The band of the rock of CH3 bonded to Si (mixed with the antisymmetric Si-C stretch of CH3 bonded to Si; the 2nd highest in wavenumber of 3 such; 2 modes per cell) at the reacting site before the step O-SiMe3* + GaMe3 → O-GaMe2* + SiMe4 (earlier: SiMe3(NMe2) binds at O-H and loses NMe2 as HNMe2) on hydroxylated α-cristobalite SiO₂(101) (single silanols, 4.9 OH/nm²) (1.6 nm² per periodic cell) was studied in r2SCAN+rVV10 (remark: not checked against measurements), where its IR intensity per cell with the field normal to the surface equals 0.0 km/mol.